Simulation summary

## 0.5 ML O(3-fold hollow)/Mo(110)-(2×1), surface Mo atom (bonded to O and 10 Mo, and to C of the adsorbate; 1.0 Å below the adsorbate-free surface's top heavy atom) beside reacted GaEt3 (split into C4H10Ga (on O) and C2H5 (on Mo)), θ = 0.89 nm⁻²
r2SCAN on r2SCAN+rVV10 geometries results
remark: other products may be lower
net Bader charge of the molybdenum atom in the ground state: 0.59 e
net Bader charge of the core-ionized molybdenum atom, core-hole charge included: 0.13 e